| formula | case | theory | bond length from In to ammonia [Å] | bond length from In to water [Å] |
|---|---|---|---|---|
| [In(NH3)2(H2O)4]³⁺ in aqueous solution | singlet octahedral complex | B3LYP-D4/C-PCM with no outer waters | 2.204 | 2.251 |